Calculated properties

We ran DFT (PBEsol) on Ni7Pd3 (100) (C2/m, No. 12) (19.1-Å-thick slab) and found that its workfunction is 4.67 eV. When MnPd4 (110) (I4/m, No. 87) (4.3-Å-thick slab) is calculated with DFT (r2SCAN) (remark: not the ground state), the D(E) averaged from about 0.2 eV below to about 0.2 eV above EF is 1.066 states/eV per atom, the spin polarization near the Fermi level is -11.49 % and the max. atomic spin moment ms is 4.325 μB. We ran DFT (r2SCAN) on CuPd3Zn (Cmcm, No. 63) and found that its V/N is 13.8 Å³/atom. We ran DFT (r2SCAN) on Ta substituting for Pt in L12 Pt3Ag (Pm-3m) (1 in 24) and found that its substitution energy is -2.32 eV.